DFT results

[PET-OMat-S (machine-learned potential)] ordered CdTe0.75S0.25 [Pm-3m]: arithmetic mean of the Voigt and Reuss shear moduli = 23.14 GPa, aggregate Young's modulus Y (VRH) = 60.02 GPa, elastic stiffness coefficient c11 = 89.64 GPa, elastic stiffness coefficient c12 = 29.13 GPa, elastic stiffness coefficient c44 = 19.32 GPa, VRH Poisson's ratio = 0.297
[MACE-MPA-0 (machine-learned potential)] Ni5Cu3 [Cmmm]: arithmetic mean of the Voigt and Reuss shear moduli = 73.29 GPa, aggregate Young's modulus Y (VRH) = 192.0 GPa, VRH Poisson's ratio = 0.310, speed of sound (longitudinal, polycrystalline) = 5.472 km s⁻¹, shear sound speed (polycrystalline) = 2.872 km s⁻¹, Debye temperature (elastic) = 426.1 K
[PET-OMat-S (machine-learned potential)] NiAu4Cu3 [Pmmm]: arithmetic mean of the Voigt and Reuss shear moduli = 27.76 GPa, aggregate Young's modulus Y (VRH) = 78.29 GPa, VRH Poisson's ratio = 0.410, speed of sound (longitudinal, polycrystalline) = 3.527 km s⁻¹, shear sound speed (polycrystalline) = 1.378 km s⁻¹, Debye temperature (elastic) = 189.7 K
[MACE-MPA-0 (machine-learned potential)] Y2Sc2O [P4/mmm]: arithmetic mean of the Voigt and Reuss shear moduli = 46.93 GPa, aggregate Young's modulus Y (VRH) = 116.4 GPa, elastic stiffness coefficient c11 = 116.1 GPa, elastic stiffness coefficient c12 = 49.50 GPa, elastic stiffness coefficient c13 = 57.53 GPa, elastic stiffness coefficient c33 = 111.1 GPa
[PET-MAD-S 1.6 (machine-learned potential)] Ag3Cu5 [Cm]: arithmetic mean of the Voigt and Reuss shear moduli = 45.33 GPa, aggregate Young's modulus Y (VRH) = 120.4 GPa, VRH Poisson's ratio = 0.328, speed of sound (longitudinal, polycrystalline) = 4.293 km s⁻¹, shear sound speed (polycrystalline) = 2.172 km s⁻¹, Debye temperature (elastic) = 301.8 K
[PET-MAD-S 1.6 (machine-learned potential)] V5Si [Cmmm]: arithmetic mean of the Voigt and Reuss shear moduli = 64.30 GPa, aggregate Young's modulus Y (VRH) = 171.9 GPa, VRH Poisson's ratio = 0.336, speed of sound (longitudinal, polycrystalline) = 6.622 km s⁻¹, shear sound speed (polycrystalline) = 3.288 km s⁻¹, Debye temperature (elastic) = 465.4 K
[MACE-MPA-0 (machine-learned potential)] LAO [P21/m]: arithmetic mean of the Voigt and Reuss shear moduli = 54.88 GPa, aggregate Young's modulus Y (VRH) = 141.8 GPa, VRH Poisson's ratio = 0.292, speed of sound (longitudinal, polycrystalline) = 6.152 km s⁻¹, shear sound speed (polycrystalline) = 3.332 km s⁻¹, Debye temperature (elastic) = 455.3 K
[r2SCAN] uranium arsenide [Fm-3m] (remark: doubtful): arithmetic mean of the Voigt and Reuss shear moduli = 34.88 GPa, aggregate Young's modulus Y (VRH) = 89.93 GPa, VRH Poisson's ratio = 0.289
[PBEsol] LiBa2O6Br [Fm-3m]: arithmetic mean of the Voigt and Reuss shear moduli = 48.12 GPa, aggregate Young's modulus Y (VRH) = 122.8 GPa, elastic stiffness coefficient c11 = 129.8 GPa, elastic stiffness coefficient c12 = 72.30 GPa, elastic stiffness coefficient c44 = 67.93 GPa
[PET-OMat-S (machine-learned potential)] ordered LiMg0.5Cd0.5N [R3m]: arithmetic mean of the Voigt and Reuss shear moduli = 52.61 GPa, aggregate Young's modulus Y (VRH) = 132.8 GPa, elastic stiffness coefficient c11 = 157.6 GPa, elastic stiffness coefficient c12 = 42.40 GPa, elastic stiffness coefficient c13 = 76.60 GPa, elastic stiffness coefficient c33 = 132.9 GPa
[MACE-MPA-0+D3(BJ) (machine-learned potential)] LiSeO4 [P-1]: arithmetic mean of the Voigt and Reuss shear moduli = 20.99 GPa, aggregate Young's modulus Y (VRH) = 53.71 GPa, VRH Poisson's ratio = 0.279, speed of sound (longitudinal, polycrystalline) = 4.581 km s⁻¹, shear sound speed (polycrystalline) = 2.535 km s⁻¹, Debye temperature (elastic) = 360.4 K
[r2SCAN] ordered KAl0.5Ga0.5S2 [C2]: arithmetic mean of the Voigt and Reuss shear moduli = 6.64 GPa, aggregate Young's modulus Y (VRH) = 17.63 GPa, VRH Poisson's ratio = 0.329, speed of sound (longitudinal, polycrystalline) = 3.547 km s⁻¹, shear sound speed (polycrystalline) = 1.792 km s⁻¹
[HSE06] Mn2Ta2CSi2 [I4/mmm] (remark: doubtful): arithmetic mean of the Voigt and Reuss shear moduli = 103.4 GPa, aggregate Young's modulus Y (VRH) = 254.7 GPa, elastic stiffness coefficient c11 = 347.9 GPa, elastic stiffness coefficient c12 = 82.77 GPa, elastic stiffness coefficient c13 = 38.27 GPa, elastic stiffness coefficient c33 = 409.7 GPa
[SevenNet-0 (machine-learned potential)] Hf3Nb2C3N2 [I4/mmm]: arithmetic mean of the Voigt and Reuss shear moduli = 133.8 GPa, aggregate Young's modulus Y (VRH) = 344.9 GPa, elastic stiffness coefficient c11 = 449.6 GPa, elastic stiffness coefficient c12 = 237.9 GPa, elastic stiffness coefficient c13 = 138.3 GPa, elastic stiffness coefficient c33 = 526.7 GPa
[PET-OMat-S (machine-learned potential)] ZnNiO2 [Pmmm]: arithmetic mean of the Voigt and Reuss shear moduli = 73.02 GPa, aggregate Young's modulus Y (VRH) = 194.1 GPa, highest phonon frequency at q = 0 for the cell used in the calculation = 505.7 cm^-1, VRH Poisson's ratio = 0.329, speed of sound (longitudinal, polycrystalline) = 6.597 km s⁻¹, shear sound speed (polycrystalline) = 3.328 km s⁻¹
[PET-OMat-S (machine-learned potential)] PtPd6Ag [P4/mmm]: arithmetic mean of the Voigt and Reuss shear moduli = 40.18 GPa, aggregate Young's modulus Y (VRH) = 111.4 GPa, elastic stiffness coefficient c11 = 185.8 GPa, elastic stiffness coefficient c12 = 153.6 GPa, elastic stiffness coefficient c13 = 149.8 GPa, elastic stiffness coefficient c33 = 194.0 GPa
[PET-OMat-S (machine-learned potential)] PdCu2Sn4 [R-3m]: arithmetic mean of the Voigt and Reuss shear moduli = 22.72 GPa, aggregate Young's modulus Y (VRH) = 62.19 GPa, elastic stiffness coefficient c11 = 104.5 GPa, elastic stiffness coefficient c12 = 75.13 GPa, elastic stiffness coefficient c13 = 56.82 GPa, elastic stiffness coefficient c33 = 124.2 GPa
[PET-OMat-S (machine-learned potential)] CuInSn [R-3m]: arithmetic mean of the Voigt and Reuss shear moduli = 21.17 GPa, aggregate Young's modulus Y (VRH) = 56.37 GPa, elastic stiffness coefficient c11 = 81.40 GPa, elastic stiffness coefficient c12 = 42.58 GPa, elastic stiffness coefficient c13 = 42.69 GPa, elastic stiffness coefficient c33 = 82.47 GPa
[PET-MAD-S 1.6 (machine-learned potential)] Ag2SnSSe2 [Cmc21]: arithmetic mean of the Voigt and Reuss shear moduli = 9.06 GPa, aggregate Young's modulus Y (VRH) = 25.30 GPa, VRH Poisson's ratio = 0.396, speed of sound (longitudinal, polycrystalline) = 3.102 km s⁻¹, shear sound speed (polycrystalline) = 1.287 km s⁻¹, Debye temperature (elastic) = 145.3 K
[MACE-MPA-0 (machine-learned potential)] Li2CuIn [F-43m]: arithmetic mean of the Voigt and Reuss shear moduli = 27.01 GPa, aggregate Young's modulus Y (VRH) = 67.06 GPa, elastic stiffness coefficient c11 = 62.81 GPa, elastic stiffness coefficient c12 = 33.43 GPa, elastic stiffness coefficient c44 = 40.57 GPa, VRH Poisson's ratio = 0.241
[r2SCAN] K2ZnSnSe4 [I-42m]: arithmetic mean of the Voigt and Reuss shear moduli = 15.79 GPa, aggregate Young's modulus Y (VRH) = 39.16 GPa, elastic stiffness coefficient c11 = 42.82 GPa, elastic stiffness coefficient c12 = 14.12 GPa, elastic stiffness coefficient c13 = 9.47 GPa
[PBEsol] MnFeCo4Ga2 [P4/mmm]: arithmetic mean of the Voigt and Reuss shear moduli = 95.18 GPa, aggregate Young's modulus Y (VRH) = 249.4 GPa, elastic stiffness coefficient c11 = 390.1 GPa, elastic stiffness coefficient c12 = 78.54 GPa, elastic stiffness coefficient c13 = 187.7 GPa, elastic stiffness coefficient c33 = 280.3 GPa
[PET-OMat-S (machine-learned potential)] Ni2AuSn2 [P3m1]: arithmetic mean of the Voigt and Reuss shear moduli = 32.98 GPa, aggregate Young's modulus Y (VRH) = 90.34 GPa, elastic stiffness coefficient c11 = 160.3 GPa, elastic stiffness coefficient c12 = 106.8 GPa, elastic stiffness coefficient c13 = 76.31 GPa, elastic stiffness coefficient c33 = 199.4 GPa
[SevenNet-0 (machine-learned potential)] Ru2CuAl4 [R-3m]: arithmetic mean of the Voigt and Reuss shear moduli = 41.33 GPa, aggregate Young's modulus Y (VRH) = 113.7 GPa, elastic stiffness coefficient c11 = 231.5 GPa, elastic stiffness coefficient c12 = 139.7 GPa, elastic stiffness coefficient c13 = 105.7 GPa, elastic stiffness coefficient c33 = 208.3 GPa
[PET-OMat-S (machine-learned potential)] Ti2Ag3 [Cmcm]: arithmetic mean of the Voigt and Reuss shear moduli = 35.76 GPa, aggregate Young's modulus Y (VRH) = 96.42 GPa, E − E(I4/mmm) = -36.00 meV atom⁻¹, VRH Poisson's ratio = 0.348, speed of sound (longitudinal, polycrystalline) = 4.362 km s⁻¹, shear sound speed (polycrystalline) = 2.105 km s⁻¹
[r2SCAN] K2CdCl4 [C2/m]: arithmetic mean of the Voigt and Reuss shear moduli = 11.11 GPa, aggregate Young's modulus Y (VRH) = 28.27 GPa, VRH Poisson's ratio = 0.273, speed of sound (longitudinal, polycrystalline) = 3.494 km s⁻¹, shear sound speed (polycrystalline) = 1.953 km s⁻¹
[PET-OMat-S (machine-learned potential)] SnNi5 [P-62m]: arithmetic mean of the Voigt and Reuss shear moduli = 57.16 GPa, aggregate Young's modulus Y (VRH) = 154.6 GPa, elastic stiffness coefficient c11 = 253.4 GPa, elastic stiffness coefficient c12 = 153.0 GPa, elastic stiffness coefficient c13 = 115.5 GPa, elastic stiffness coefficient c33 = 296.1 GPa
[SevenNet-l3i5 (machine-learned potential)] PbHg2ZnSe4 [Pm]: arithmetic mean of the Voigt and Reuss shear moduli = 6.88 GPa, aggregate Young's modulus Y (VRH) = 19.45 GPa, VRH Poisson's ratio = 0.414, speed of sound (longitudinal, polycrystalline) = 2.658 km s⁻¹, shear sound speed (polycrystalline) = 1.017 km s⁻¹, Debye temperature (elastic) = 109.4 K
[MACE-MPA-0 (machine-learned potential)] Fe5Pt4Pd [Pmmm]: arithmetic mean of the Voigt and Reuss shear moduli = 84.64 GPa, aggregate Young's modulus Y (VRH) = 222.3 GPa, VRH Poisson's ratio = 0.313, speed of sound (longitudinal, polycrystalline) = 4.757 km s⁻¹, shear sound speed (polycrystalline) = 2.481 km s⁻¹, Debye temperature (elastic) = 342.2 K
[EAM (force field)] Ni7Ag2 [P-62m], at the lattice parameters of Ni7Cu2: arithmetic mean of the Voigt and Reuss shear moduli = 32.75 GPa, aggregate Young's modulus Y (VRH) = 93.33 GPa, elastic stiffness coefficient c11 = 284.0 GPa, elastic stiffness coefficient c12 = 200.0 GPa, elastic stiffness coefficient c13 = 126.4 GPa, elastic stiffness coefficient c33 = 392.4 GPa
[MACE-MPA-0 (machine-learned potential)] CoPd5 [C2/m]: arithmetic mean of the Voigt and Reuss shear moduli = 55.83 GPa, aggregate Young's modulus Y (VRH) = 149.5 GPa, VRH Poisson's ratio = 0.339, speed of sound (longitudinal, polycrystalline) = 4.561 km s⁻¹, shear sound speed (polycrystalline) = 2.253 km s⁻¹, Debye temperature (elastic) = 306.2 K
[PET-OMat-S (machine-learned potential)] BAl3AsSb3 [P3m1]: arithmetic mean of the Voigt and Reuss shear moduli = 22.95 GPa, aggregate Young's modulus Y (VRH) = 60.36 GPa, elastic stiffness coefficient c11 = 76.34 GPa, elastic stiffness coefficient c12 = 42.78 GPa, elastic stiffness coefficient c13 = 33.01 GPa, elastic stiffness coefficient c33 = 126.3 GPa